Calculated properties

crystal  space group  case  theory  remark  result
SiO2 on Si3N4 (model 2)  -  O atom (bonded to 2 Si at 1.67 to 1.68 Å with an angle of 114°; 2.5 Å from the defect's centre; 2.0 Å into the amorphous Si3N4 from the interface) at a Si dangling bond (backed by three N) (charge -1; 2.5 Å into the amorphous Si3N4 from the interface) in a stack  r²SCAN ΔSCF on HSE06 geometries  atoms' shifts narrowly missed their lab check; one small model of the interface; includes this model's interface dipole  oxygen 1s binding energy minus its average over the interior of the amorphous SiO2 lacking the defect -2.00 eV
α-quartz SiO2  P3221  S on O's site next to S on O's site, charge +2, atom: O with 2 Si at 1.58 to 1.64 Å, 3.1 Å from the defect  r²SCAN ΔSCF  such values missed their lab check  binding-energy shift of the O 1s photoemission peak from its position in the defect-free material 2.04 eV; O 1s initial-state CLS vs. defect-free bulk 2.25 eV; core-hole screening component of the oxygen 1s XPS chemical shift vs. the defect-free crystal -0.21 eV
amorphous HfO2/amorphous InGa3Zn2O8 heterostructure  -  O atom (bonded to 2 Ga at 1.83 to 1.84 Å and 1 In at 2.25 Å; 2.9 Å from the defect's centre; 5.0 Å into the amorphous InGa3Zn2O8 from the interface) at an O vacancy (charge 0; 2.5 Å into the amorphous InGa3Zn2O8 from the interface) in a stack  r²SCAN ΔSCF on HSE06 geometries  atoms' shifts narrowly missed their lab check; one small model of the interface  oxygen 1s binding energy minus its average over the interior of the amorphous InGa3Zn2O8 lacking the defect 0.20 eV
amorphous GaZnO_x (Ga/Zn = 1/5)  -  O atom (neighbours Zn at 1.91 Å (which has 3 O), Zn at 1.94 Å (3 O), Zn at 1.95 Å (5 O), Zn at 1.95 Å (4 O); 2.49 Å from the defect) at an O vacancy holding one H (charge -1; as H on metal; the missing O was bonded to 4 Zn; nearest metals Zn at 1.4 Å, Zn at 1.6 Å, Zn at 1.8 Å, Zn at 2.2 Å and Zn at 3.6 Å)  r²SCAN ΔSCF  not checked against measurements; a learned potential made the glass; metals trap two of the electrons, and in HSE06 such forms are almost never as stable as charge +1; without the cell's charged background, about 0.2 eV higher per unit of positive charge  EB(O 1s) − ⟨EB(O 1s, defect-free film)⟩ -0.29 eV
amorphous SiO2 on rutile SnO2(101)  -  O atom (bonded to 2 Si at 1.60 to 1.61 Å with an angle of 138°; 6.4 Å into the amorphous SiO2 from the interface) in a stack  HSE06 ΔSCF  atoms' shifts narrowly missed their lab check; one small model of the interface; includes this model's interface dipole  core-level O 1s binding-energy shift (relative to the mean line inside the rutile SnO2) 1.01 eV
HfO2 on (001) Si with a nitrided SiO2 IL  -  O atom (bonded to 2 Si at 1.65 to 1.71 Å with an angle of 142°; 2.9 Å from the defect's centre; 1.2 Å into the amorphous SiO2 from the Si/SiO2 interface at the channel's upper face) at a Si dangling bond (backed by three Si) (charge 0; spin moment 1 μB; 1.1 Å into the Si from the Si/SiO2 interface at the channel's upper face) in a stack  PBEsol ΔSCF on HSE06 geometries  atoms' shifts narrowly missed their lab check; one small model of the interface; the mean of any spin-split line  O 1s core-level shift relative to the same atom in the defect-free structure -0.07 eV
InGaZnO4 (amorphous, quench rate = 270 K/ps)  -  hydroxyl's O at an O vacancy holding two H (charge +2)  r²SCAN ΔSCF  a learned potential made the glass; without the cell's charged background, about 0.2 eV higher per unit of positive charge; some sites include a lasting rearrangement of the glass  mean shift in O 1s core-electron binding energy (ΔCEBE) across 8 sites, measured from the oxygen average in the defect-free film 1.53 eV; O 1s core-level shift (CLS) from the mean O 1s BE of the defect-free film, minimum across 8 sites 0.81 eV; O 1s BE shift vs. the defect-free film's O mean (highest of 8 sites) 2.05 eV
rutile SnO2  P42/mnm  Hg on Sn's site, charge -2, atom: O with 2 Sn at 1.97 to 1.98 Å and 1 Hg at 2.29 Å, 2.3 Å from the defect  r²SCAN ΔSCF  such values missed their lab check  binding-energy shift of the O 1s photoemission peak from its position in the defect-free material -1.66 eV; O 1s initial-state CLS vs. defect-free bulk -1.59 eV; core-hole screening component of the oxygen 1s XPS chemical shift vs. the defect-free crystal -0.07 eV
a-In–Ga–Zn–O with cation ratio In:Ga:Zn = 2:1:1  -  O atom (of a hydroxyl; neighbours Zn at 2.06 Å (which has 5 O), Ga at 2.08 Å (5 O), In at 2.12 Å (6 O); H at 0.997 Å; 1.0 Å from the defect) at interstitial H (charge +1; as a hydroxyl; nearest metals Zn at 2.5 Å, Ga at 2.5 Å, In at 2.6 Å, Ga at 2.7 Å and In at 2.8 Å)  r²SCAN ΔSCF  a learned potential made the glass; without the cell's charged background, about 0.2 eV higher per unit of positive charge  EB(O 1s) − ⟨EB(O 1s, defect-free film)⟩ 1.61 eV
amorphous Al2O3 with 7.2 OH per nm²  -  O atom (bonded to C, and to Al of the surface) of intact adsorbed acetone, coverage 0.90 per nm²  HSE06 ΔSCF on r²SCAN+rVV10 geometries  not checked against measurements; one small patch, and a learned potential made the glass; the surface is metastable, as it has a lower form; less sure, as electrons probably drifted into a level that the hole pulls down  core-level O 1s binding-energy shift (relative to O bonded to C in gaseous acetone) 0.90 eV
amorphous HfO2 on amorphous SiO2 (model 2)  -  O atom (bonded to 2 Hf at 1.91 to 1.92 Å with an angle of 146°; 2.7 Å into the amorphous HfO2 from the interface) in a stack  r²SCAN ΔSCF on HSE06 geometries  atoms' shifts narrowly missed their lab check; one small model of the interface  O 1s core-level shift with respect to the mean binding energy in the a-HfO2 interior -0.35 eV
amorphous In-Zn oxide (In:Zn = 1:5)  -  O atom (neighbours Zn at 1.90 Å (which has 4 O), Zn at 1.92 Å (4 O), Zn at 1.96 Å (4 O), In at 2.22 Å (5 O)), defect-free, quenched sample 1  LAK ΔSCF on r²SCAN geometries  not checked against measurements; a learned potential made the glass  EB(O 1s) − ⟨EB(O 1s, defect-free film)⟩ 0.66 eV
a-In–Ga–Zn–O with cation ratio In:Ga:Zn = 4:1:1  -  O atom (of a hydroxyl; neighbours In at 2.11 Å (which has 5 O), Zn at 2.12 Å (4 O), Zn at 2.42 Å (5 O); H at 0.985 Å; 0.99 Å from the defect) at interstitial H (charge -1; as a hydroxyl; nearest metals Zn at 2.3 Å, Ga at 2.5 Å, In at 2.5 Å, Zn at 2.7 Å and Ga at 2.8 Å)  LAK ΔSCF on r²SCAN geometries  a learned potential made the glass; it may ionize in a larger cell; metals trap two of the electrons, and in HSE06 such forms are almost never as stable as charge +1; without the cell's charged background, about 0.2 eV higher per unit of positive charge  EB(O 1s) − ⟨EB(O 1s, defect-free film)⟩ 0.86 eV
a-In–Ga–Zn–O with cation ratio In:Ga:Zn = 3:1:2  -  O atom (neighbours Ga at 1.89 Å (which has 4 O), Zn at 2.06 Å (6 O), Ga at 2.12 Å (5 O), In at 2.14 Å (5 O)), quenched sample no. 6, free of defects  LAK ΔSCF on r²SCAN geometries  not checked against measurements; a learned potential made the glass  EB(O 1s) − ⟨EB(O 1s, defect-free film)⟩ 0.03 eV
Si-terminated bare CoSi2(111) surface (outermost trilayer Si-Co-Si)  -  O atom (bonded to C, and to Si and Co of the surface) of intact adsorbed HCHO, surface concentration Γ = 0.91 nm⁻²  PBEsol ΔSCF on r²SCAN+rVV10 geometries  not checked against measurements  O 1s core-level shift (CLS) from O bound to C in gas-phase HCHO after conversion to the vacuum scale by adding the adsorbate-free surface's work function -2.74 eV
amorphous In-Ga oxide (In:Ga = 1:1)  -  O atom (neighbours In at 2.17 Å (which has 6 O), In at 2.18 Å (6 O), In at 2.20 Å (5 O), In at 2.24 Å (4 O); 3.14 Å from the defect) at an O vacancy holding one H (charge -1; as H on metal; the missing O was bonded to 4 In; nearest metals In at 2.1 Å, In at 2.3 Å, In at 2.3 Å, In at 2.6 Å and Ga at 3.1 Å)  HSE06 ΔSCF on r²SCAN geometries  not checked against measurements; a learned potential made the glass; it may ionize in a larger cell; metals trap two of the electrons, and in HSE06 such forms are almost never as stable as charge +1; without the cell's charged background, about 0.2 eV higher per unit of positive charge  EB(O 1s) − ⟨EB(O 1s, defect-free film)⟩ 0.01 eV